First-principles data

compound; symmetry; case; method; remark; result
C7H3ClN2O2; P-1; -; r²SCAN+D3(BJ); doubtful; hole effective mass (harmonic mean over directions) 3.506 m_e
BaCaZr2O6 (barium calcium zirconium oxide); Amm2; -; r²SCAN; doubtful; hole effective mass (harmonic mean over directions) 1.790 m_e
M-fergusonite NbLuO4; -; +2% uniaxial deformation along [010]; r²SCAN+SOC; -; "hole effective mass (harmonic mean over directions) 1.867 m_e; E_strain 2.984 meV/atom; uniaxial stress (tension positive) 3.960 GPa"
SrTiO3 (strontium titanium oxide); Amm2; lattice fixed to that of BaTiO3; PBEsol; -; hole effective mass (harmonic mean over directions) 1.307 m_e
LuAgSe2 (lutetium silver selenide); P-421m; -; r²SCAN; -; "hole effective mass (harmonic mean over directions) 0.531 m_e; Hill-averaged shear modulus GH 30.89 GPa; E_Hill 80.16 GPa; elastic stiffness c11 102.2 GPa; elastic stiffness c12 47.93 GPa"
Na6AsPS8; Pm; -; r²SCAN+rVV10; doubtful; hole effective mass (harmonic mean over directions) 4.583 m_e
C7Cl9N; Fdd2; -; r²SCAN+D3(BJ); doubtful; hole effective mass (harmonic mean over directions) 2.773 m_e
Lu2GeTe; I-42d; -; r²SCAN+D3(BJ); -; hole effective mass (harmonic mean over directions) 0.606 m_e
Cu3AuS2 (copper gold sulfide); R32; +3% uniaxial deformation along [0001]; r²SCAN; -; "hole effective mass (harmonic mean over directions) 1.670 m_e; E_strain 2.141 meV/atom; uniaxial stress (tension positive) 1.200 GPa"
Sc2S3 (scandium sulfide); Fddd; -1.6% uniaxial deformation along [001]; PBEsol; -; "hole effective mass (harmonic mean over directions) 0.388 m_e; E_strain 1.820 meV/atom; uniaxial stress (tension positive) -1.786 GPa"
Ag3TlZrS4 (silver thallium zirconium sulfide); P-43m; +1% (001) biaxial strain; LAK; -; hole effective mass (harmonic mean over directions) 0.871 m_e
Mg5ZnSe3Te3; P3m1; -0.75% biaxial strain in the (11-20) plane; PBEsol; -; "hole effective mass (harmonic mean over directions) 0.376 m_e; E_strain 0.644 meV/atom; mean in-plane normal stress in the tension-positive convention -0.456 GPa"
InGa3S4 (indium gallium sulfide); R3m; external pressure of 8 GPa; r²SCAN+D3(BJ); -; hole effective mass (harmonic mean over directions) 0.376 m_e
Ge2In2S5; P-3m1; -; r²SCAN; -; hole effective mass (harmonic mean over directions) 0.638 m_e
C6H8FNSe2; P41; -; rVV10; -; "hole effective mass (harmonic mean over directions) 2.449 m_e; Hill-averaged shear modulus GH 6.44 GPa; E_Hill 16.96 GPa; elastic stiffness c11 21.59 GPa; elastic stiffness c12 15.74 GPa"
C5H4N2S2; P21/m; -; HSE12s; doubtful; hole effective mass (harmonic mean over directions) 3.238 m_e
Rb2SrSn2S4 (rubidium strontium tin sulfide); C2/m; +1% (001) biaxial strain; WC; doubtful; hole effective mass (harmonic mean over directions) 0.586 m_e
NaLi2Ba3SbBi2; Ima2; -; vdW-DF; -; hole effective mass (harmonic mean over directions) 0.189 m_e
MgCd5ZnTe7 (magnesium cadmium zinc telluride); R3m; -2% uniaxial deformation along [11-20]; PBEsol; -; "hole effective mass (harmonic mean over directions) 0.188 m_e; E_strain 1.859 meV/atom; uniaxial stress (tension positive) -0.845 GPa"
SnMgSi2O6; R-3; R3-ordered, unlike-pair fraction 75%; rev-vdW-DF2; -; "hole effective mass (harmonic mean over directions) 0.844 m_e; total energy with respect to the R3 configuration with 100% unlike-atom pairs 14.12 meV/atom"
W3MoO12 (tungsten molybdenum oxide); Pmmm; -0.8% (010) biaxial strain; r²SCAN+rVV10; doubtful; hole effective mass (harmonic mean over directions) 1.680 m_e
Rb2CaH4; I4/mmm; -; BEEF-vdW; -; hole effective mass (harmonic mean over directions) 2.231 m_e
Sn2Pb2SeS3; I4/mmm; -; mTASK; doubtful: the gap is so narrow that the bands may be inverted; hole effective mass (harmonic mean over directions) 0.050 m_e
FeGa3; P42/mnm; +4.5% shear strain between [100] and [001]; PBEsol; -; "hole effective mass (harmonic mean over directions) 1.232 m_e; E_strain 8.847 meV/atom; shear stress τ 4.033 GPa"